Computed values

At the r²SCAN level, Ni segregant at the Ti-terminated Cu(111)/TiN(111) coincidence interface (A = 0.66 nm² per solute, coincidence lattice of 4:3 surface meshes, azimuthal rotation 30°, TiN strained by -2.4% and -2.4%) (remark: not checked against measurements; an idealized interface, with no sites tried inside the TiN; the conductor would break within itself first) shows a free-surface segregation energy of a solute from a substitutional site in bulk Cu to the Cu fracture surface (negative if bound) of 0.03 eV.

At the HSE level, O-site vacancy in 1:1 In:Zn amorphous oxide (cation atomic ratio) (Δμ = 0 relative to ½O₂, EF = CBM, sample 6 with 162 atoms) (remark: a learned potential made the glass; not checked against measurements) shows a formation energy at the most stable site in charge state +2 of 1.90 eV and a formation energy at the most stable site in charge state 0 of 2.32 eV.

According to harmonic transition-state theory on optB88-vdW//rev-vdW-DF2, the Langmuir–Hinshelwood step cyclo[C(CH₂CH₂)CHCHCHCHCH](a) + O(a) → cyclo[C(CHCH₂)CHCHCHCHCH](a) + OH(a) over Ru(10-15) (remark: the same calculation in rev-vdW-DF2 missed its lab check on barriers; a lower path, on which other bonds change too, may exist) has a log10 of the forward rate constant in s⁻¹ at 200 °C, per site at unit coverages of -3.1, a log10 of the forward rate constant in s⁻¹ at 300 °C, per site at unit coverages of -0.3, a log10 of the forward rate constant in s⁻¹ at 400 °C, per site at unit coverages of 1.6 and a log10 of the site-normalized backward rate constant in s⁻¹ at unit coverages, 300 °C of -3.4.

According to B2GP-PLYP-D3(BJ)//ωB97X-D3(BJ), dissociative electron attachment to gas-phase WOCl₄(C₂H₄) yielding Cl⁻ and WOCl₃(C₂H₄) (remark: not checked against measurements) has a minimum energy thermochemically required for the reaction at 0 K of -0.69 eV.

At the HSE level, an As substitutional on Ga (AsGa) in Ga1 N1 (charge +1, spin 1/2, about C3v symmetry, nucleus: N with 1 As at 1.91 Å and 3 Ga at 1.99 to 2.01 Å, 3.36 Å from the atom with the most spin, mean of 3 alike) (remark: this charge is never the stable one) shows an atomic p spin population ρp (PAW sphere) of 0.069 electrons.

According to r2SCAN-D4/SMD//B3LYP-D4, Ge–Si bond cleavage in Ge(OH)₃-SiH₃ (a cluster model of SiGe) by F⁻ in aqueous solution (3 additional explicit water molecules, 1 M etchant, associative mechanism) (remark: this method missed its lab check; ωB97M-V's barriers for Ge and SiGe are far above those from measured etch rates) has a maximum Gibbs energy rise from the reactants or any minimum to a later transition state at 25 °C of 134.5 kJ/mol and a log10 of the Eyring rate constant per bond (s⁻¹) at 25 °C and 1 M etchant of -10.8.

According to r2SCAN on r2SCAN+rVV10 geometries, intact adsorbed CF4 on clean α-Al₂O₃(0001) (surface concentration Γ = 0.73 nm⁻²) has a change in vacuum level on adsorption (after minus before) of -0.34 eV.

According to r2SCAN ΔSCF on r2SCAN+rVV10 geometries, a C atom (in C2H4; bonded to 2 H and C, and to Si of the surface) of reacted C2H4 (inserted into a surface Si-O bond) on dehydrated amorphous SiO₂ surface exposing strained silicon atoms and bearing 1.4 free OH groups per square nanometer (surface concentration Γ = 0.69 nm⁻²) (remark: not checked against measurements; one small patch, and a learned potential made the glass; the surface is metastable, as it has a lower form; other products may be lower) has a C 1s binding energy shift relative to C bonded to 2 H and C in gas-phase C₂H₄ of -0.44 eV, a C 1s BE shift due to initial-state effects (ref. C bound to 2 H and C in C₂H₄ vapour) of 0.60 eV and a relaxation contribution to the C 1s chemical shift, referenced to carbon bonded to 2 H and one C in the free C₂H₄ molecule of -1.04 eV.

At the r2SCAN + spin-orbit coupling + Boltzmann transport with a constant mean free path level, LuNiP in P63/mmc (r2SCAN structure) (remark: not checked against measurements) shows a relative resistivity change in a transverse magnetic field (orbital effect, averaged over three axes, B times mean free path of 100 T nm) of 1.4 %, a relative resistivity change in a transverse magnetic field (orbital effect, averaged over three axes, B times mean free path of 1000 T nm) of 33 %, an orbital LMR at B × MFP = 100 T nm (mean of three axes) of 0.097 % and an orbital LMR at B × MFP = 1000 T nm (mean of three axes) of 2.6 %.

At the r2SCAN-D4//ωB97X-D3(BJ) level, the reactant complex of the gas-phase silylation Cu(Me-amd) + SiH4 → Cu(SiH3) + HMe-amd (singlet; HMe-amd: N,N'-dimethylacetamidine, Me-amd: N,N'-dimethylacetamidinate) (remark: not checked against measurements) shows a ΔH(298 K) relative to separated reactants of -130.7 kJ/mol.

According to optB88-vdW on rev-vdW-DF2 geometries, an ordered monolayer of the thiol C4H10S (R-SH → RS* + ½ H2, R = butyl) on pristine (111) facet of Pt (grafting density 3.75 molecules/nm², 1 per simulation cell) (remark: not checked against measurements) has a reaction energy per molecule relative to the uncoated surface and gas-phase molecules (negative = favorable) of -1.88 eV.

At the RPBE//rev-vdW-DF2 level, the elementary step CCHCHCC* + * → CHCC* + CHC* on Mo(110) (remark: not checked against measurements) shows a reaction energy for separately adsorbed reactants and products of -0.21 eV.

According to r²SCAN, an Au substitutional on Al (AuAl) in Al1 Ni1 in Pm-3m, #221 (remark: not checked against measurements) has a heat of solution of gold (references: bulk Au and bulk Al) of 1.51 eV.

At the RPBE//rev-vdW-DF2 level, the reaction WOF3* → WOF2* + F* on W(110) shows an activation barrier relative to the adsorbed reactant of 0.76 eV.

According to HSE, O on N's site next to a vacancy of N in Si2N2O in Cmc21 (charge -1, spin 1/2, about C1 symmetry, nucleus: Si with 1 O at 1.64 Å and 3 N at 1.69 to 1.75 Å, 3.31 Å from the atom with the most spin) (remark: the isotropic part lacks core polarization) has a smallest-magnitude principal value of the ²⁹Si hyperfine tensor of -56.3 MHz, a middle principal silicon-29 HFC value by magnitude of -56.5 MHz and a silicon-29 hyperfine interaction along the principal axis of strongest coupling of -66.4 MHz.

At the B3LYP-D4/C-PCM level, the second intermediate in the aqueous cleavage of the Si-O bond of Si(OSiH3)3-OH (a cluster model of SiO2) by water (3 further explicit waters, in pure water, associative path; at this point: adduct) shows a Si–O_LG distance (LG: leaving group) of 1.694 angstrom.

According to rev-vdW-DF2, the surface ring cyclo[CCCH₂CCHCHCHCH] on Si-terminated PtSi(011) (in the setting with b < a < c) has a net QTAIM charge on the adsorbate of -1.81 e, a ΔWF on adsorption, 1.58 nm² per adsorbate of -0.55 eV and a highest unscaled harmonic adsorbate frequency ω_max of 3049 cm⁻¹.

At the r2SCAN+rVV10//rev-vdW-DF2 level, the elementary step *SiIOC(CH₃)(CHC(CH₃)(O)) → *acac + *SiI over Si-terminated RhSi(011) (MnP-type cell with b < a < c) (acac: acetylacetonate) (remark: not checked against measurements) shows a reaction energy for separately adsorbed reactants and products of 1.04 eV.

According to HSE06 (partly with r2SCAN force constants) + T-matrix and Boltzmann transport, Fe on C's site in 3C-SiC in F-43m (charge +2, 2 unpaired electrons, Fe relaxed off the site, like an interstitial beside a vacancy, no free-carrier scattering, 1e20 defects/cm³) (remark: the same calculation in r2SCAN missed its lab check on dopants that give free carriers; the defect's scattering is probably a little low; leaves out scattering by the defect's spin or reorientation; may not be converged in the phonon mesh; from a small supercell, whose images affect the defect strongly) has a drop in κ_lat at room temperature of 63 % and a defect-induced thermal resistivity at room temperature of 3.2 m K/kW.

According to dielectric-dependent range-separated hybrid r2SCAN, I on Se's site in free-standing monolayer 2H-MoSe2 (remark: a further charge may be stable) has an equilibrium charge state at midgap of 1 e, a q_max (stable charge states) of 1 e and a lower limit of the stable charge-state range of -1 e.

At the ωB97M-V/SMD//B3LYP-D4 level, the aqueous cleavage of the Si-O bond of Si(CH3)3-OSi(OH)3 (a cluster model of a silylated oxide or low-k film) by two HF (direct reaction with 1 M pre-associated etchant without forming an adduct, 3 extra explicit solvent waters) (remark: this method missed its lab check) shows a Gibbs free energy of association of the separated reactants into the reactant complex at 25 °C of 30.5 kJ/mol, a ΔG(25 °C) for separated reactants → TS (Si–O cleavage with Si–F formation and 5 H transfers) of 90.9 kJ/mol and a ΔG(separated reactants → product complex) at 25 °C of 12.0 kJ/mol.

According to r²SCAN, an O atom (bonded to 1 In, 1 Ga and 1 Zn; 3.77 Å from the defect) at interstitial H (charge -1; as H on metal; nearest metals Zn at 1.6 Å, Ga at 2.0 Å, Zn at 2.2 Å, Zn at 2.8 Å and Ga at 2.9 Å) in amorphous InGaZnO4 (cooled at 3 K/ps) (remark: such values missed their lab check; a learned potential made the glass; usually not the lowest form at this charge) has a C_Q(¹⁷O) of 4.42 MHz and an asymmetry ηQ of the quadrupole coupling tensor of 0.43.

At the HSE06 on r2SCAN+rVV10 geometries level, polar orthorhombic ZrO₂ (space group 29) with a cation-site Si fraction of 6.25% (zero stress, single Zr₃₀Si₂O₆₄ SQS, homogeneous polarization switching via Pbcm, O ions crossing the cation planes) (remark: not checked against measurements) shows an energy barrier for polarization reversal of 198.9 meV per formula unit.

According to r²SCAN, an O atom (bonded to 3 Ga; 3.14 Å from the defect) at an O vacancy (charge 0; the missing O was bonded to 3 Ga; nearest metals Ga at 1.5 Å, Ga at 1.7 Å, Ga at 2.2 Å, Ga at 3.3 Å and Ga at 3.5 Å) in non-crystalline Ga₂O₃ (remark: not checked against measurements; a learned potential made the glass; with the core hole its sign may differ) has an O 1s BE shift (initial state only) vs. mean O BE of the defect-free film of 0.03 eV and an initial-state chemical shift of the O 1s XPS binding energy from the same atom's defect-free value of -0.04 eV.

At the CCSD(T)//ωB97X-D3(BJ) level, the gas-phase DEA reaction HNiPr₂ + e⁻ → (CH₃)₂CHNHC(CH₃)₂⁻ + H (parent molecule: diisopropylamine) (remark: not checked against measurements) shows a minimum energy thermochemically required for the reaction at 0 K of 3.89 eV.

At the PBE0-D3(BJ)//ωB97X-D3(BJ) level, the gas-phase dissociative ionization e⁻ + CMe2 → CMe⁺ + CH3 + 2 e⁻ (remark: not checked against measurements; a ground state's spin is unsure) shows a minimum energy thermochemically required for the reaction at 0 K of 12.08 eV.

According to HSE06 (partly with r2SCAN force constants) + T-matrix and Boltzmann transport, a F substitutional on Sb (FSb) in Ga1 Sb1 (1×10²⁰ cm⁻³ neutral defects, fluorine relaxed off-site into a vacancy–interstitial-like configuration) (remark: the same calculation in r2SCAN missed its lab check; from a small supercell, whose images affect the defect strongly) has a drop in κ_lat at room temperature of 67 % and a defect-induced thermal resistivity at room temperature of 49 m K/kW.

At the ωB97M-V/SMD//B3LYP-D4 with no outer waters level, [AuI(H₂O)] dissolved in water (linear structure, 2S + 1 = 1) shows an intrinsic atomic orbital partial charge on gold of 0.40 e, a net charge on the I ligand from IAO population analysis of -0.55 e, an IAO fragment charge of coordinated H2O of 0.15 e and a most positive IAO partial charge among the hydrogen atoms of 0.448 e.

At the r2SCAN+rVV10//rev-vdW-DF2 level, C₂H₆* → C₂H₅* + H* on Rh(211) (remark: the same calculation in rev-vdW-DF2 missed its lab check; the slab's lower magnetic state isn't used) shows an activation barrier relative to the adsorbed reactant of 0.46 eV and a transition-state energy referenced to the vapour-phase reactant of -0.09 eV.

According to LAK on r2SCAN geometries, 4H-SiC (P63mc) with Sn on 2.08% of the C sites (1.0×10²¹ cm⁻³) (periodic array of neutral dopants, site beside 4 Si (hexagonal), at the undoped r2SCAN lattice, site symmetry 3m, no spin-orbit coupling) (remark: not checked against measurements; another form is close in energy, and other methods may prefer it; the valence band edge is ill-defined) has a computed mean energy of the Sn p level in the gap (above the valence band edge) of 0.69 eV, a computed bottom of the Sn p level in the gap (above the valence band edge) of 0.54 eV, a computed top of the Sn p level in the gap (above the valence band edge) of 0.84 eV, a Sn p gap-state occupancy of 100 % and a share on Sn of the Sn p level in the gap of 34 %.

At the r2SCAN+rVV10 level, HfCp2Cl2 adsorbed on amorphous HfO2 with 6.7 OH per nm² (molecular adsorption, coverage 0.84 nm⁻²) (remark: one small patch, and a learned potential made the glass) shows a surface distortion energy of 0.09 eV, a deformation energy of the adsorbate of 0.03 eV, an interaction term of the adsorption energy, with adsorbate and surface in their deformed geometries of -1.44 eV and a non-local dispersion part of the adsorption energy of -0.72 eV.

According to RPBE, ordered Mg₀.₅Zn₀.₅Ag in Fm-3m, #225 (remark: not checked against measurements) has a Fermi surface area (both spin channels included) of 33.4 Å⁻², an average carrier speed at the Fermi level of 13.5 ×10⁵ m/s and a g(EF), electronic density of states per atom at the Fermi level of 0.279 states/(eV atom).